First-principles data

Task: estimate the r2SCAN result for the (100) surface of magnesium monoxide (Fm-3m) (16.8 Å slab, relaxed in the 1×1 cell, cut between atomic planes 2.10 Å apart, with Mg and O outermost on both sides, for the O atom 2.13 Å below the outermost atom).
Answer: outward displacement from the bulk site 0.00 Å, lateral displacement from the bulk site 0.00 Å, Bader charge -1.67 e and shortest O-Mg distance 2.08 Å

Task: estimate the r2SCAN result for the (111) surface of nickel disilicide (Fm-3m) (fluorite-type structure, 15.5 Å slab, relaxed in the 1×1 cell, cut between atomic planes 1.55 Å apart, with Si outermost on both sides, for the Ni atom 0.71 Å below the outermost atom).
Answer: outward displacement from the bulk site -0.03 Å, lateral displacement from the bulk site 0.00 Å, Bader charge -0.97 e and shortest Ni-Si distance 2.289 Å